First-principles data

1. Hf on Ni's site in amorphous Ni55W45, mean over sites: RPBE on r2SCAN geometries (remark: not checked against measurements; a learned potential made the glass; some hops differ from the host atom's; only 2 sites gave a value; sites were chosen for an easy hop of the host's atom) solute–vacancy binding energy for an adjacent Ni vacancy (positive = attraction) 0.32 eV